PBEsol on HSE06 geometries run on alpha-Al₂O₃ in R3̄c, no. 167, Zn substitutional on Al, charge +1, spin 1, about C3 symmetry, nucleus: Al with 6 O at 1.84 to 1.98 Å, 1.9 Å from the atom with the most spin, mean of 3 alike (remark: the isotropic part lacks core polarization) finished: ²⁷Al isotropic hyperfine coupling constant = -4.54 MHz, ²⁷Al anisotropic hyperfine constant b (A∥ = a + 2b) = 0.49 MHz